First-principles data

SrNiAl2 (space group Cmcm, no. 63), substitutional Sn impurity at the Al site, 1 in 16 by DFT-PBEsol -> density of states within about 0.4 eV of the Fermi level 0.511 states/eV per atom
RuRh4Al5 (space group P4/mmm, no. 123) by r2SCAN+SOC (remark: doubtful: it includes the strain energy of another functional's geometry) -> energy of formation -1.1 eV/atom
Hf5In3, film with its surfaces parallel to the (110) planes, about 11 Å thick ({100} on the underlying cubic axes) by WC -> work function 3.7 eV
HfAuN (space group I4/mmm) by mBEEF -> density of states within about 0.2 eV of the Fermi level 0.199 states/eV per atom
NbOBr2 (niobium oxide dibromide), substitutional vanadium impurity at the Nb site in a sheet, 1 in 8 by DFT-HSE06 -> ionization energy 6.4 eV
Sc2Zn2Al (space group P4/mbm, no. 127), (100)-oriented surface, 10.1 Å film by DFT-r2SCAN (remark: doubtful) -> density of states within about 0.2 eV of the Fermi level 0.770 states/eV per atom
GaAl2PAs2 (space group Immm, no. 71), (100)-oriented surface, 5.4 Å film by DFT (LDA) (remark: doubtful: it includes the strain energy of another functional's geometry) -> surface energy 1.1 J/m2
ordered Cd0.6Zn0.4Se0.4Te0.6 (space group Imm2, no. 44) by MS-B86bl -> hole mass (harmonic mean over directions) 0.196 m_e
SrHfO3 (strontium hafnate) (space group Cmcm, no. 63), substitutional Rh impurity at the Sr site (4-fold site), 1 in 8 by N12 -> net spin moment of the cell 3 μB, largest spin moment on one atom 2.173 μB
ScMn2Al5 (space group I4/mmm, no. 139), (100)-oriented surface, 3.9 Å film by DFT-PBEsol -> work function 4.1 eV
Ag2RuBr6, sheet by DFT-PBEsol -> work function 5.9 eV
Y7ScSi8 (space group C2/m), far pair by DFT-r2SCAN -> density of states within about 0.4 eV of the Fermi level 0.493 states/eV per atom, interaction energy of the pair (negative for attraction) -0.004 eV
CoTiRhSe4 (space group Cm), (010) surface, 5.2 Å film by DFT-r2SCAN -> largest spin moment on one atom 2.022 μB
Ca4N2BrI (space group R-3m), O substituting for Br, 1 in 4 by DFT-r2SCAN (remark: doubtful: the moment doesn't fit the electron count, so bands are partly filled on this k-mesh) -> net spin moment of the cell 0.799 μB, largest spin moment on one atom 0.527 μB
TiRu5Si4 (space group P4/mmm, no. 123), (101)-oriented surface, 11.5 Å film by HISS (remark: doubtful: it includes the strain energy of another functional's geometry) -> surface energy 2.9 J/m2
BaLa2Se3 (space group P-3m1, no. 164), neutral Se vacancy defect (next to 3 Ba and 3 La), 24-atom cell by r2SCAN+D4 -> density of states within about 0.4 eV of the Fermi level 0.518 states/eV per atom